DFT results

| Crystal | Symmetry | System | Method | Formation energy [eV per atom] |
|---|---|---|---|---|
| GeBN₂Cl | Cmcm | - | r2SCAN+rVV10 | -0.68 |
| Ag₂RhSiSe₅ | Pnma | - | r2SCAN+rVV10 | -0.35 |
| Al3CO2 | P3 | - | r2SCAN+rVV10 | -1.83 |
| Y2CoTi2N5 | C2/c | - | DFT-r2SCAN | -1.55 |
| barium manganese oxide (BaMn₂O₄) | I4₁/a | - | DFT-r2SCAN | -2.38 |
| vanadium cobalt nickel silicide (V₃CoNi₂Si₃) | P2₁/c | - | DFT-r2SCAN | -0.59 |
| magnesium cobalt antimonide (MgCoSb₂) | R3̄m | - | r2SCAN+rVV10 | -0.03 |
| BaInNb2N5 | Pnma | - | r2SCAN+rVV10 | -0.98 |
| lanthanum yttrium titanium oxide (LaYTiO₅) | P2₁/c | - | DFT-r2SCAN | -3.65 |
| rhodium arsenide (Rh₅As₂) | P4/mmm | - | r2SCAN+rVV10 | -0.21 |
| lanthanum gallium phosphide (LaGa₂P₃) | P1̄ | spin-restricted | r2SCAN+rVV10 | -0.80 |
| YCo2GaO5 | P63/mmc | - | DFT-r2SCAN | -2.13 |
| zinc gallium oxide (Zn₂Ga₂O₅) | Cmcm | - | DFT-r2SCAN | -1.83 |
| aluminum hafnium fluoride (AlHfF₇) | P2₁/c | - | r2SCAN+rVV10 | -4.02 |
| Sr₂GeO₃ | P1̄ | - | DFT-r2SCAN | -2.39 |
| chromium tin selenide (Cr₂SnSe₅) | Fddd | - | r2SCAN+rVV10 | -0.67 |
| barium ruthenium oxide (Ba₃Ru₂O₉) | R3̄c | - | DFT-r2SCAN | -2.04 |
| ScCoNi3As4 | P63/mmc | - | r2SCAN+rVV10 | -0.28 |
| gold bismuth sulfide (Au₄Bi₂S) | Pm | - | r2SCAN+rVV10 | -0.06 |
| Mn2GeWO6 | P21/c | - | DFT-HSE06 | -1.76 |
| ScSbS₃ | P2₁/m | - | HSE06+D3 | -1.21 |
| Ga3VO6 | R-3 | - | r2SCAN+U | -2.24 |
| CaBe₄CN₂ | P4/mmm | - | DFT-r2SCAN | -0.88 |
| silver titanium sulfide (Ag₅TiS₄) | P1̄ | - | r2SCAN+rVV10 | -0.47 |
| platinum hafnium sulfide (PtHf₂S₅) | Pm | - | r2SCAN+rVV10 | -1.44 |
| LaZnSiSb | P4̄m2 | - | r2SCAN+rVV10 | -0.69 |
| gallium aluminum phosphide (GaAlP₂) | P4̄m2 | - | DFT-r2SCAN | -0.63 |
| SnNb2O7 | Cmmm | - | r2SCAN+rVV10 | -2.48 |
| zirconium ruthenium phosphide (ZrRuP₂) | Cmc2₁ | - | r2SCAN+rVV10 | -1.07 |
| Cs-Na-Y-Bi compound CsNa₂YBi₂ | P4̄ | - | DFT-r2SCAN | -0.72 |
| zirconium vanadium sulfide (ZrV₂S₅) | P1̄ | - | r2SCAN+rVV10 | -1.43 |
| copper selenide (Cu₇Se₄) | P3̄m1 | spin-restricted | r2SCAN+rVV10 | -0.14 |